Q: What does DFT-LDA give for C14H14Cl2CdN2O (space group P-1) (remark: doubtful)?
A: The electron effective mass is 3.43 m_0.

Q: What does r²SCAN give for GeSi2O6 (space group C222)?
A: The electron effective mass is 0.54 m_0.

Task: estimate the AM05 result for SrMg2Sb2O8 (space group R-3).
Answer: electron effective mass 0.36 m_0

Task: estimate the PBEsol+D3(BJ) result for C10H4F2O2Se (space group Pnma).
Answer: electron effective mass 2.67 m_0